DFT results

When LaCe3Ti4O12 (Pm) is calculated with r²SCAN+U, the formation energy per atom is -3.56 eV per atom.
We ran r²SCAN+rVV10 on LaSe3 (Cmcm, #63) and found that its Bader partial charge averaged over La sites is 1.77 e and its Bader partial charge averaged over Se sites is -0.59 e.